Simulation summary

Crystal; Symmetry; Case; Theory; Remark; Metastable ε(+3/+2) − E_v [eV]; Metastable ε(−2/−3) − E_v [eV]; Metastable ε(−3/−4) − E_v [eV]
monoclinic HfO2; P21/c; C on O's site next to C on O's site; r²SCAN; a level of C_O–C_O may be missing; 0.06; 4.65; 3.21